Simulation summary

Calculations on V_B in cubic boron arsenide (#216) (q = -3) with PBEsol (remark: from a small supercell, whose images affect the defect strongly; a lower structure may have been missed; this charge state may not be the stable one) yield a distance from the vacant site to As (the 4 nearest As) of 1.94 Å.